oxygen vacancy in amorphous In–Ga–O (In:Ga = 1:5), 180-atom sample no. 3 by HSE06 hybrid DFT (remark: a learned potential made the glass; not checked against measurements; corrected for the glass's own relaxation) => long-range E_m from the lowest-energy site in the +2 charge state 1.81 eV